Calculations on W4Se5Te3 (P3m1, #156) (ε_biax = -1.2% in the (0001) plane) with PET-OMAD-S+D3(BJ) (machine-learned potential) yield a cell volume per atom of 20 Å³/atom.
With PBEsol, we obtain for MnCoNi (P3m1) (+1.5% biaxial strain in the (0001) plane) a cell volume per atom of 10 Å³/atom.